compound & symmetry & case & theory & remark & result \\
\hline
Rh_6 on clean distorted-cubic TaN(100) & - & lowest-energy non-flat-lying structure & PBEsol & a soft, vacancy-free slab, unlike the real crystal & smallest Rh-Rh separation within the cluster 2.53 angstrom; shortest bond length to surface N 1.97 angstrom; sum of the Bader charges of the cluster atoms -1.72 e; m$_s$ of the cluster (Hirshfeld, net) 0.0 Bohr magnetons; adhesion energy from a single-point free-cluster reference at the supported geometry (positive if bound) 16.80 eV \\
monoclinic gallia & - & oxygen divacancy (V$_{\mathrm{O}}$–V$_{\mathrm{O}}$), on O bonded to 3 Ga at 1.87 Å on average and O bonded to 3 Ga at 1.87 Å on average, magnetization 1 μB per cell at charge +1 and 0 μB per cell at charge 0, not the lowest-energy form at charge +1 & HSE06 + one-dimensional multiphonon theory & one charge is never the lowest (negative U); the carrier changes its orbital on the way; other routes probably dominate; such values missed their lab check badly, and real capture can be far faster & direct NMP electron capture cross section, 300 K, charge state +1 5.3e-15 cm²; direct NMP electron capture cross section, 150 K, charge state +1 2.1e-15 cm²; direct NMP electron capture cross section, 450 K, charge state +1 1e-14 cm²; C$_n$ (300 K, direct multiphonon capture, defect charge q = +1 before capture) 1.2e-07 cm³/s; local Arrhenius activation energy of the electron-capture cross-section σ$_n$ at about 300 K, trap charge +1 before capture 0.04 eV \\
the reaction AlH(CH3)Cl* → AlHCl* + CH3* on Al-terminated γ-TiAl(110) & - & - & optB88-vdW//rev-vdW-DF2 & this method puts whole depositions too far uphill & energy of reaction with all species adsorbed separately 0.40 eV \\
methylated a-SiO$_2$ (SiOCH model) with 2.8 Si-CH$_3$ and 1.4 OH per nm² & - & H2 adsorbed on a full inhibitor layer of acetic acid (bound by AcOH + OH* → C2H3O2* + H2O; 0.7 per nm²), slab cell with a surface area of 1.45 nm² & transition-state theory on rev-vdW-DF2//r²SCAN+rVV10 & r2SCAN+rVV10 missed its lab check on layers' densities and losses; one patch of a glass that a learned potential made; the slab may have a lower form & log10 of the rate constant for non-dissociative desorption in s⁻¹ at 150 °C 12.5; log10 of the rate constant for non-dissociative desorption in s⁻¹ at 250 °C 12.5; log10 of the rate constant for non-dissociative desorption in s⁻¹ at 350 °C 12.5; log10 of the rate constant for non-dissociative desorption in s⁻¹ at 450 °C 12.5 \\
three-reactant thermal ALD of ruthenium on the Ru(0001) facet, with a [RuCl2(CO)3]2 dose, then a HI dose, then a H2 dose & - & doses: 10 Pa for 2 s then 100 Pa for 10 s then 100 Pa for 10 s, with 5 s purges & a mean-field microkinetic model on rev-vdW-DF2 (worse than guessing on published processes) & this model missed its lab check; the model has no sink for the precursor's carbon, so any that stays limits growth; by-products leave only because the model's crowding weakens their binding; self-limited growth & net per-cycle Ru growth at 100 °C 0.62 atoms/nm²; net per-cycle Ru growth at 200 °C 1.8 atoms/nm²; net per-cycle Ru growth at 300 °C 2.6 atoms/nm² \\
aqueous Si–N hydrolysis of the Si(OH)$_2$F-NHSiH$_3$ cluster model of SiN_x with water as the attacking species & - & 3 additional explicit water molecules, pure water, associative mechanism & r²SCAN-D4/SMD//B3LYP-D4 & this method missed its lab check; the change with temperature is unreliable; ωB97M-V's Si-N barriers are far below those from measured etch rates & log10 of the reaction rate per bond in 1/s from the Eyring equation for pure water at 80 °C 5.0; log10 of the reaction rate per bond in 1/s from the Eyring equation for pure water at 160 °C 4.6 \\
Li_i in amorphous Zn$_2$SiO$_4$ & - & charge state q = +1, lowest-energy site per supercell, averaged over supercells & r2SCAN & a learned potential made the glass & net atomic charge of Li from Bader analysis 0.90 e; net spin moment 0 Bohr magnetons \\
monoclinic hafnium dioxide & - & Ni interstitial (Ni$_{\mathrm{i}}$), charge +3, spin 1/2, about C1 symmetry, nucleus: O with 1 Ni at 1.83 Å and 3 Hf at 2.18 to 2.22 Å, 1.83 Å from the atom with the most spin, the lower in isotropic coupling's size of 2 such & HSE06 & - & isotropic ¹⁷O hyperfine constant A$_{iso}$ -4.15 MHz; A$_{dip}$(¹⁷O) (A∥ = A$_{iso}$ + 2A_dip) 4.56 MHz; eQV_zz/h at the ¹⁷O nucleus -6.22 MHz; asymmetry of the EFG tensor 0.30; local spin population from Voronoi analysis -0.022 electrons; net p-electron spin within the atom's projector augmented-wave sphere -0.020 electrons \\
surface reaction CH$_3$CH(CH)CH$_3$_ads → CH$_3$CH(C)CH$_3$_ads + H_ads on CoAl(110), Al/Co termination & - & - & rev-vdW-DF2 & not checked against measurements & energy of reaction with all species adsorbed separately -0.76 eV \\
beta-trisilicon tetranitride & P6$_3$/m & B at the Si position (B$_{\mathrm{Si}}$), μ$_{tot}$(q = 0) = 1 μB, μ$_{tot}$(q = -1) = 0 μB & HSE06 & such values missed their lab check & effective harmonic phonon energy of the q = 0 potential energy curve in the 0/-1 configuration coordinate diagram 58 meV; Franck–Condon shift d$_{FC}$ in charge state -1, from the geometry of charge state 0 0.97 eV; Huang–Rhys S of the final charge state -1 after a vertical transition at the geometry of charge state 0 12; effective harmonic phonon energy of the q = -1 potential energy curve in the 0/-1 configuration coordinate diagram 70 meV; emission FWHM at 0 K for electron capture in charge state 0 0.67 eV \\
mono-Br-terminated Si(100)-(2×1) (one Br bonded to each dimer atom) & - & etch step (*Si)SiBr3 + *Si-Br → *Si-*Si + SiBr4(g), where the two that stay were already bonded before the step (SiBr4 leaving, with a neighbour's Br; once the site has reacted with 2 HBr), A = 1.18 nm² per surface cell & rev-vdW-DF2//r²SCAN+rVV10 & r2SCAN+rVV10 missed its lab check on barriers; includes the strain of a crowded layer; its electronic state is in doubt & activation barrier 0.49 eV; reverse barrier from the adsorbed products 0.63 eV; overall energy barrier, desorption included (largest energy rise from any state to any later state) 0.55 eV \\
gas-phase reaction Hf(CH3O)3Cp + cyclo[CH2SiH2CH2SiH2] → Hf(CH2SiH2CH2SiH2OCH3)(CH3O)2Cp & - & second reactant: a molecular model of a carbosilane ring of two Si; surface modeled: a low-k organosilicate & PBE0-D3(BJ)//ωB97X-D3(BJ) & not checked against measurements; the new group bends back onto the metal, which a surface may not allow; the bond is only partly broken in the product & ΔH$_{rxn}$ at 298 K -52.0 kJ mol⁻¹ \\
gaseous ClF2⁻ & - & singlet, anion of: chlorine difluoride & ωB97X-D3(BJ) & - & distance from central Cl to ligand F 1.853 angstrom; F–Cl–F valence angle 180 ° \\
gas-phase dissociation AlCl2(dmp)⁺ → AlCl(dmp) + Cl⁺ & - & dmp: 3-dimethylaminopropyl & ωB97M-V//ωB97X-D3(BJ) & not checked against measurements & dissociation energy D_0 10.15 eV \\
(Zn, Hf)-codoped w-GaN with Zn on 8.33% and Hf on 8.33% of cation sites & - & (0001) film, 0% biaxial strain, one Ga$_{40}$Zn$_4$Hf$_4$N$_{48}$ SQS & PBEsol & not checked against measurements & longitudinal acoustic velocity along c (open circuit) 7.08 km s⁻¹ \\
macedonite (lead titanium oxide) & - & F interstitial (F$_{\mathrm{i}}$) & DD-RSH-CAM & a lower state may be missing; this method missed its lab check & lowest stable charge state q -1 e \\
H/Si(110) surface, H-covered everywhere but the reaction site & - & reaction PH3(g) → PH2* + H* (dissociative adsorption; PH2 goes to the Si atom and H to the Ge atom) at two bonded surface atoms (bare Si and bare Ge), lateral cell area of 1.25 nm² & RPBE//r²SCAN+rVV10 & not checked against measurements & ΔE$_{ads}$ before reaction (negative if bound) -0.43 eV; reaction energy ΔE, separated reactants → product -1.22 eV \\
amorphous In-Ga-Zn-O (In:Ga:Zn = 2:2:1) & - & O atom (bonded to 2 In and 1 Ga at 1.87 to 2.16 Å), quenched, defect-free, sample ID 5 & r2SCAN & such values missed their lab check; a learned potential made the glass & ¹⁷O quadrupole coupling constant (C_Q) 4.71 MHz; asymmetry η$_Q$ of the quadrupole coupling tensor 0.29 \\
clean Cu(111) vs. SiOCH modelled as methylated a-SiO$_2$ with 2.8 Si-CH$_3$/nm² and 1.4 OH/nm² & - & initial uptake of SiH2I2 after the inhibitor (dimethylamino)trimethylsilane (100 Pa; a full layer wherever it stays), precursor gas at 10 Pa & transition-state theory on rev-vdW-DF2//r²SCAN+rVV10 (no better than guessing on published processes) & this method missed its lab check on sticking probabilities; first steps on ideal surfaces, not a film's selectivity; one patch of a glass that a learned potential made; the slab may have a lower form; this approach missed its lab check on selectivity; uptake on Cu(111) may be too high; uptake on SiOCH may be too low & log10 of the Cu(111)/SiOCH uptake rate ratio at 250 °C 14.0; log10 of the Cu(111)/SiOCH uptake rate ratio at 400 °C 12.0; log10 of the Cu(111)/SiOCH uptake rate ratio at 550 °C 10.6 \\
InGaZnO$_4$ (amorphous, low density, 5.53 g/cm³) & - & O atom (bonded to 2 In and 1 Zn at 1.94 to 2.11 Å), quenched, defect-free, sample ID 7 & LAK on r²SCAN geometries & such values missed their lab check; a learned potential made the glass; the sign means little, as η is near 1 & ¹⁷O quadrupole coupling constant (C_Q) -3.14 MHz \\
amorphous gallium zinc oxide with an atomic Ga:Zn ratio of 2:1 & - & O atom (bonded to 3 Ga; 2.46 Å from the defect) at an O vacancy holding two H (charge 0; as two H on metals; the missing O was bonded to 3 Ga; nearest metals Ga at 1.9 Å, Ga at 2.0 Å, Ga at 2.4 Å, Ga at 3.3 Å and Ga at 3.4 Å) & LAK on r²SCAN geometries & such values missed their lab check; a learned potential made the glass; the sign means little, as η is near 1 & ¹⁷O quadrupole coupling constant (C_Q) 4.19 MHz \\
atomic N on the Al-terminated θ-CuAl2(001) surface & - & 1.4 N atoms/nm², most stable site & RPBE on rescaled rev-vdW-DF2 geometries & the same calculation in rev-vdW-DF2 missed its lab check on pure metals & binding energy of N to the surface with respect to gaseous NH$_3$ minus 3/2 H$_2$ (negative when exothermic) -0.18 eV \\
AgMo6S8 & R-3 & r2SCAN structure & PBEsol & - & ⟨v$_F$⟩ 2.13 ×10⁵ m/s \\
rutile tin(IV) oxide & - & Mg at the Sn position (Mg$_{\mathrm{Sn}}$), charge 0, spin 1, about C2v symmetry, nucleus: O with 2 Sn at 2.03 Å and 1 Mg at 2.07 Å, 2.89 Å from the atom with the most spin, mean of 2 alike & PBEsol on HSE06 geometries & not a gapped ground state in this method & isotropic ¹⁷O hyperfine constant A$_{iso}$ -1.51 MHz; A$_{dip}$(¹⁷O) (A∥ = A$_{iso}$ + 2A_dip) -5.86 MHz; eQV_zz/h at the ¹⁷O nucleus 4.37 MHz; local spin population from Voronoi analysis 0.091 electrons \\